{"formula": "VTaC2", "sg": "No. 141", "case": "molybdenum at the tantalum position, 1/8 substitution", "xc": "DFT-PBEsol", "substitution energy [eV]": 1.2}
{"formula": "inverse spinel MgFe2O4", "sg": "No. 74", "case": "zinc at the magnesium position, 1/4 substitution", "xc": "DFT (r2SCAN)", "remark": "doubtful: it includes the strain energy of another functional's geometry", "substitution energy [eV]": 2.6}
{"formula": "In3GaTe2Se2", "sg": "No. 156", "case": "lead at the indium position (next to 1 In and 3 Te), 1/12 substitution", "xc": "r2SCAN+rVV10", "remark": "doubtful: it includes the strain energy of another functional's geometry", "substitution energy [eV]": 1.3}
{"formula": "SiGe", "sg": "No. 187", "case": "bismuth at the germanium position, doped at 1 in 18, biaxially strained by +0.8% in the (0001) plane", "xc": "SevenNet-l3i5 (machine-learned potential)", "substitution energy [eV]": 1.2}
{"formula": "NaFeO2", "sg": "No. 12", "case": "lead at the sodium position, 1/8 substitution", "xc": "DFT-PBE", "substitution energy [eV]": 2.2}
{"formula": "MoSiC2", "sg": "No. 186", "case": "aluminum at the silicon position, 1/8 substitution", "xc": "DFT (r2SCAN)", "substitution energy [eV]": 0.1}
{"formula": "InGa5As6", "sg": "No. 156", "case": "zinc at the gallium position (site 2 of 5), 1/20 substitution", "xc": "r2SCAN+D3(BJ)-ATM", "substitution energy [eV]": 0.6}
{"formula": "TaWGe2Si2", "sg": "No. 38", "case": "gallium at the germanium position (next to 5 Si, 2 Ta and 3 W), 1/12 substitution", "xc": "DFT (LDA)", "remark": "doubtful: it includes the strain energy of another functional's geometry", "substitution energy [eV]": 0.2}
{"formula": "Ti3Co3Ge2Si", "sg": "P3", "case": "Ga substituting for Ge (next to 6 Co and 3 Ti), 1 in 6", "xc": "DFT-PBEsol", "substitution energy [eV]": 0.5}
{"formula": "GeSb2Se4", "sg": "R3m", "case": "In substituting for Ge, 1 in 4", "xc": "rev-vdW-DF2", "remark": "doubtful", "substitution energy [eV]": -0.3}
{"formula": "Ta3Nb2VC3", "sg": "No. 156", "case": "titanium at the niobium position (site 1 of 2), 1/8 substitution", "xc": "MACE-MPA-0 (machine-learned potential)", "substitution energy [eV]": -0.3}
{"formula": "TaW3Si8", "sg": "No. 69", "case": "gallium at the silicon position (next to 5 Si and 5 W), 1/16 substitution", "xc": "DFT (r2SCAN)", "substitution energy [eV]": 0.6}